| compound | symmetry | system | theory | configurational energy (P-43m ordering taken as zero) [meV/atom] |
|---|---|---|---|---|
| Sn3SiC4 | P-43m | P-42m order | hybrid DFT (HSE06) | 0.000 |